Computed values

## NiAs-type BaO [P63/mmc], Cs on Ba's site
the study of a defect (r²SCAN, against HSE06's band edges, with one trapped carrier's self-interaction removed) results
defect's formation energy in mid-gap, under the growth that favours it: -0.29 eV

## SrBiO3 [P21/c, #14], H_i
the study of a defect (r²SCAN, against HSE06's band edges) results
defect's formation energy in mid-gap, under the growth that favours it: 0.83 eV

## Ga2Ge2O7 [P-1, #2], H_i
the study of a defect (r²SCAN, against HSE06's band edges) results
defect's formation energy in mid-gap, under the growth that favours it: 0.00 eV

## C6H8O2N2S [P-1, #2], P_S
the study of a defect (r²SCAN+rVV10, against HSE06's band edges) results
defect's formation energy in mid-gap, under the growth that favours it: 5.14 eV